Simulation summary

FSY [P2$_{1}$3] by HSE06 => calculated least direct gap 5.32 eV, calculated band gap with spin-orbit coupling 5.05 eV